Calculated properties

Calculations on an O atom (bonded to 3 In and 1 Ga; 3.01 Å from the defect) at interstitial H (charge +1; as a hydroxyl; nearest metals In at 2.5 Å, In at 2.5 Å, Ga at 2.5 Å, Ga at 2.5 Å and In at 2.9 Å) in amorphous indium gallium zinc oxide with an atomic ratio of In:Ga:Zn = 2:1:1 with HSE06 on r2SCAN geometries (remark: such values missed their lab check; a learned potential made the glass) yield a ¹⁷O C_Q of -4.62 MHz.
With HSE06, we obtain for an O interstitial near the Al2O3/GaN(0001) interface (3.8 Å into the amorphous Al2O3 from interface 1, the Ga face, (0001), of GaN against Al2O3, bonded to 2 Al + 1 Ga at charge 0, bonded to 2 Al + 1 Ga at charge -2) (remark: one site in one model; a metastable level; includes a wider rearrangement of the stack; the defect moves or rebonds away from this site; this method missed its lab check) a trap energy E_T − E_V for the -1/-2 transition, with respect to the GaN valence band of 0.57 eV, a (-1/-2) charge transition level below the CBM of GaN of 2.64 eV, a defect level (-1/-2) above E_V of a-Al2O3 of 1.11 eV and an E_C − E_t (-1/-2, a-Al2O3) of 4.32 eV.